{"compound": "F-43m SiGe containing 7.3×10²⁰ cm⁻³ of Be_Si defects (3.12% of Si sites)", "system": "neutral dopants periodically arranged in the ordered alloy, cell fixed to the undoped r2SCAN one, site point group -43m", "method": "r2SCAN", "remark": "not checked against measurements", "mean radius R_1 of the first coordination shell of Be [Å]": 2.262, "displacement of the Be atom from its ideal lattice site [Å]": 0.00, "average nearest-neighbor distance of the replaced atom in the undoped crystal [Å]": 2.402}